At the PBEsol level, a free-standing 2D crystal of HfZrS<sub>4</sub> (uniaxially strained by +2.4% along a shortest lattice vector, transverse dimensions unchanged) shows an EA of 5.27 eV.
According to PBEsol, a sheet of VReSe2S2 (+0.5% uniaxial strain in its plane, at right angles to a shortest lattice vector) (remark: doubtful) has an EA of 4.39 eV.
According to optB88-vdW, a free-standing 2D crystal of ZrSnS<sub>2</sub>Se<sub>2</sub> (uniaxially strained by +2% along a shortest lattice vector, transverse dimensions unchanged) has an EA of 6.03 eV.
According to LDA, a free-standing 2D crystal of GeAsSe has an EA of 4.04 eV.
At the PW91 level, a free-standing 2D crystal of Ti<sub>2</sub>SSe<sub>3</sub> shows an EA of 5.67 eV.
According to HSE06, a free-standing 2D crystal of lead chloride (PbCl<sub>2</sub>) has an EA of 3.87 eV.
According to PBEsol, a free-standing 2D crystal of In<sub>2</sub>TeSe (remark: doubtful) has an EA of 4.36 eV.
At the TPSS level, a sheet of BiSbSTe2 (-1% biaxial strain in its plane) shows an EA of 4.27 eV.
At the PBEsol level, a free-standing 2D crystal of SnBiInTe<sub>4</sub> (biaxial in-plane strain ε = +1.5%) (remark: doubtful) shows an EA of 4.58 eV.
According to PBEsol, a free-standing 2D crystal of stannous chloride (SnCl<sub>2</sub>) has an EA of 4.38 eV.
At the r²SCAN level, a free-standing 2D crystal of WMoS<sub>4</sub> (biaxial in-plane strain ε = +1%) shows an EA of 4.43 eV.
According to r2SCAN+rVV10, a free-standing 2D crystal of germanium selenide (GeSe) has an EA of 3.27 eV.
At the HSE03 level, a free-standing 2D crystal of In<sub>2</sub>SeS (biaxial in-plane strain ε = -2%) (remark: doubtful) shows an EA of 4.23 eV.
According to PBE, a sheet of Ge4Te3S (+2.4% biaxial strain in its plane) has an EA of 3.55 eV.
According to PBEsol, a free-standing 2D crystal of gold(I) bromide (AuBr) (+1.5% in-plane uniaxial strain perpendicular to the shortest lattice vector) has an EA of 3.38 eV.
According to MS2, a free-standing 2D crystal of titanium tribromide (TiBr<sub>3</sub>) (biaxial in-plane strain ε = +0.75%) has an EA of 4.75 eV.
According to LDA, a free-standing 2D crystal of Mg<sub>2</sub>SnBr<sub>6</sub> (biaxial in-plane strain ε = +1.5%) has an EA of 3.94 eV.
According to PBE+D3, a free-standing 2D crystal of CdPbO<sub>2</sub> (biaxial in-plane strain ε = +2%) has an EA of 2.33 eV.
According to PW91, a free-standing 2D crystal of W<sub>3</sub>MoSe<sub>8</sub> (constrained to the W<sub>3</sub>MoS<sub>8</sub> lattice) has an EA of 3.66 eV.
According to rev-vdW-DF2, a free-standing 2D crystal of SnPbSeTe (remark: doubtful) has an EA of 3.44 eV.
At the LDA level, a free-standing 2D crystal of hafnium diselenide (HfSe<sub>2</sub>) (uniaxially strained in-plane by +2.4%, normal to a shortest lattice vector, remaining dimensions unchanged) shows an EA of 5.23 eV.
At the r²SCAN level, a sheet of GaSe shows an EA of 3.58 eV.
At the HSEsol level, a free-standing 2D crystal of SnSSe (remark: doubtful) shows an EA of 5.24 eV.
According to PBEsol, a free-standing 2D crystal of bismuth triiodide (BiI<sub>3</sub>) has an EA of 3.74 eV.
According to PBE, a sheet of InSbSeTe2 (-0.5% biaxial strain in its plane) (remark: doubtful) has an EA of 4.80 eV.
At the WC level, a free-standing 2D crystal of Sb<sub>2</sub>SeTe<sub>2</sub> (biaxial in-plane strain ε = +2%) (remark: doubtful) shows an EA of 4.41 eV.
According to PBE, a free-standing 2D crystal of tin diselenide (SnSe<sub>2</sub>) (biaxial in-plane strain ε = +1.2%) has an EA of 5.32 eV.
According to WC, a free-standing 2D crystal of Ge<sub>2</sub>SSe has an EA of 3.42 eV.
According to PBEsol, a free-standing 2D crystal of MnBiSbTe<sub>4</sub> has an EA of 4.16 eV.
According to PBEsol, a free-standing 2D crystal of Bi<sub>3</sub>SbTe<sub>6</sub> (biaxial in-plane strain ε = +0.5%) has an EA of 4.49 eV.
At the LDA level, a free-standing 2D crystal of Zn<sub>2</sub>NBr (biaxial in-plane strain ε = -2%) (remark: doubtful) shows an EA of 2.93 eV.
According to HSE06@PBE, a free-standing 2D crystal of lithium bromide (LiBr) (biaxial in-plane strain ε = +3.2%) has an EA of 1.75 eV.